Formula  Symmetry  Case  Method  Result
Rb2FeSe2O6  R-3m  -  DFT-r2SCAN  maximum spin magnetic moment on a single atom 3.660 μB
Li2MnF6  P-31c  +4.5% uniaxial strain along [0001]  DFT-PBE  maximum spin magnetic moment on a single atom 2.720 μB; strain energy E$_{s}$ 2.641 meV atom⁻¹; axial stress under uniaxial loading (tensile positive) 2.273 GPa
orthorhombic Os$_{3}$VB$_{4}$  Cmcm  -  DFT-PBE  maximum spin magnetic moment on a single atom 1.270 μB
rhombohedral Mn$_{4}$AgO$_{8}$  R$\bar{3}$m  +2.4% uniaxial strain along [11-20], other dimensions held  DFT-PBEsol  maximum spin magnetic moment on a single atom 2.635 μB; strain energy E$_{s}$ 4.998 meV atom⁻¹; axial stress under uniaxial loading (tensile positive) 5.884 GPa
trigonal NiPbLiF$_{6}$  P$\bar{3}$1c  -  DFT-r2SCAN  maximum spin magnetic moment on a single atom 1.660 μB
Li6CoCl8  Fm-3m  -0.8% biaxial strain in the (111) plane  DFT-PBEsol  maximum spin magnetic moment on a single atom 2.420 μB; strain energy E$_{s}$ 0.449 meV atom⁻¹; mean in-plane stress σ$_{∥}$ (positive = tensile) -0.520 GPa
Eu2CdZn  P4/mmm  at 1 GPa  LDA (VWN)  maximum spin magnetic moment on a single atom 6.739 μB
O3-CrNaO$_{2}$  R$\bar{3}$m  on the lattice of NaNiO2  DFT-r2SCAN  maximum spin magnetic moment on a single atom 2.878 μB